DFT results

crystal & space group & case & method & work function φ [eV] \\
\hline
Ir4Fe5 & I4/mmm, no. 139 & (100) slab, 7.8 Å film & r2SCAN meta-GGA & 4.47 \\
CrTa2Se6 & C2/m, no. 12 & nanosheet, 2 layers & MGGAC & 5.24 \\
Cu2Au3 & I4/mmm, no. 139 & (110) slab, 4.0 Å film & HSE06 hybrid DFT & 5.04 \\
Hf2WTiO8 & Cmm2 & (100) surface, 10.0 Å film & r2SCAN meta-GGA & 4.50 \\